First-principles data

| compound | system | functional | shortest bond distance around La at the energetically preferred domain-wall site [angstrom] | Bader charge of La at its most stable site at the domain wall [e] | shortest bond length of La in the energetically favoured domain [angstrom] | Bader charge of La in its preferred domain [e] |
|---|---|---|---|---|---|---|
| (La_Zr, V_O) defect pair at the 180° domain wall parallel to (010) in the polar orthorhombic Pca2₁ phase of ZrO₂ | opposite sign of tetragonal distortion in the two domains, no polar-layer offset, local Pbca structure, defect of charge +1 at fractional coordinates (0, 0, 0) and (0.25, -0.25, 0.25) of the paraelectric parent, 3-coordinated oxygen site, wall area 54 Å² per defect | r²SCAN+rVV10 | 2.21 | 2.12 | 2.21 | 2.12 |
| La in place of Hf paired with a vacancy of O at the 180° domain wall on (100) in polar orthorhombic (Pca21) HfO2 | with the tetragonal pattern kept and the polar layers in register, charge +1, defect at (0, 0, 0) and (0.25, -0.25, -0.25) of the non-polar parent's cell, 3-fold O site, one defect per 51 Å² of wall | r²SCAN+rVV10 | 2.26 | 2.11 | 2.27 | 2.11 |